Calculated properties

Task: estimate the r2SCAN linear response result for monoclinic CrFeBi₂O₆ in Pc, no. 7.
Answer: spin-wave bandwidth (linear response) 79 meV, Curie-Weiss temperature from linear response -552 K, linear-response magnon speed 17.2 km/s and mean-field T_N from linear-response exchange constants 668 K

Task: estimate the r2SCAN linear response result for NdCrO3 in Pnma.
Answer: spin-wave bandwidth (linear response) 44 meV, Curie-Weiss temperature from linear response -260 K and linear-response magnon speed 15.0 km/s
In the lab, it shows a Curie-Weiss temperature of -292 K (magnetic susceptibility).

Q: What does r2SCAN linear response give for tetragonal NiAg₂Sr₂O₂Se₂ in I4/mmm, no. 139?
A: The spin-wave bandwidth (linear response) is 100 meV, the Curie-Weiss temperature from linear response is -344 K, the linear-response magnon speed is 44.8 km/s and the mean-field T_N from linear-response exchange constants is 351 K.

Task: estimate the r2SCAN linear response result for RbFeZnP2 in Cccm.
Answer: spin-wave bandwidth (linear response) 301 meV, Curie-Weiss temperature from linear response -2319 K and linear-response magnon speed 130.4 km/s